amorphous SiO2 surface bearing 4.1 OH groups per nm², reaction O-H* + Ru(EtCp)2 → O-Ru(EtCp)* + EtCpH (Ru(EtCp)2 = bis(ethylcyclopentadienyl)ruthenium) at a full inhibitor layer of phenylphosphonic acid (bound by PhPO3H2 + OH* → PC6H6O3* + H2O; 3.4 per nm²), less one molecule per cell,, 1.45 nm² cell | ωB97M-V//r2SCAN+rVV10 (remark: not checked against measurements; from a constrained structure, not a true saddle; one patch of a glass that a learned potential made; the slab has a lower form) | transition-state energy (relative to the separated reactants) 1.53 eV | activation barrier (from the adsorbed state) 2.52 eV
bare copper(111), reaction Ru(PhEt)(Et-chd) → Ru(PhEt)* + Et-chd* (Ru(PhEt)(Et-chd) = (1-ethyl-1,4-cyclohexadiene)(ethylbenzene)ruthenium), 1.48 nm² cell | RPBE//r2SCAN+rVV10 (remark: not checked against measurements) | reaction energy (from the separated reactants to the adsorbed products) 0.83 eV
TiN(100) (clean surface), reaction [C6H6N]* + Ru(chd)(CO)3 → [C6H6N]Ru(chd)(CO)2* + CO (Ru(chd)(CO)3 = tricarbonyl(1,3-cyclohexadiene)ruthenium) at a full inhibitor layer of aniline (bound by aniline → C6H6N* + ½ H2; 4.5 per nm²), 1.78 nm² cell | optB88-vdW//r2SCAN+rVV10 (remark: not checked against measurements; from a constrained structure, not a true saddle) | transition-state energy (relative to the separated reactants) 4.24 eV | activation barrier (from the adsorbed state) 4.86 eV
bare ruthenium(10-10), reaction [C6H5N]H* + Ru(EtCp)2 → [C6H5N]Ru(EtCp)* + EtCpH (Ru(EtCp)2 = bis(ethylcyclopentadienyl)ruthenium) at a full inhibitor layer of aniline (bound by aniline → C6H6N* + ½ H2; 3.3 per nm²), 0.92 nm² cell, gas at 10 Pa | transition-state theory on optB88-vdW//r2SCAN+rVV10 (remark: not checked against measurements; a spectator ligand has slipped on or left its metal; an unconfirmed saddle; crowded by its periodic images; its electronic state is in doubt; r2SCAN+rVV10's magnetism here may be an artefact; with estimated vibrations) | log10 of the rate constant of the reaction from the adsorbed state in s⁻¹ (250 °C) -15.3
amorphous HfO2 surface bearing 6.7 OH groups per nm², reaction O-H* + SiMe2(C2H4CF3)(NMe2) → O-SiMe2(C2H4CF3)* + HNMe2 (SiMe2(C2H4CF3)(NMe2) = (dimethylamino)dimethyl(3,3,3-trifluoropropyl)silane), 1.19 nm² cell, gas at 10 Pa | transition-state theory on rev-vdW-DF2//r2SCAN+rVV10 (remark: this method missed its lab check on sticking probabilities; a higher saddle may lie on the way; an upper limit; one patch of a glass that a learned potential made) | log10 of the net rate per site in s⁻¹, ignoring competing reactions (150 °C) -2.7 | log10 of the net rate per site in s⁻¹, ignoring competing reactions (250 °C) -3.0 | log10 of the net rate per site in s⁻¹, ignoring competing reactions (350 °C) -3.2 | log10 of the net rate per site in s⁻¹, ignoring competing reactions (450 °C) -3.3
(2×1) oxygen-covered W(110) surface (½ ML in threefold sites), tetrakis(dimethylamido)hafnium adsorbed on a full inhibitor layer of aniline (bound by aniline → C6H6N* + ½ H2; 3.5 per nm²), less one molecule per cell,, 1.70 nm² cell | transition-state theory on r2SCAN+rVV10 (remark: not checked against measurements; with estimated vibrations) | Arrhenius activation energy of molecular desorption (250 °C) 1.02 eV | log10 of the prefactor of molecular desorption in s⁻¹ (250 °C) 19.1 | log10 of the rate constant of molecular desorption in s⁻¹ (150 °C) 6.9 | log10 of the rate constant of molecular desorption in s⁻¹ (250 °C) 9.3 | log10 of the rate constant of molecular desorption in s⁻¹ (350 °C) 10.8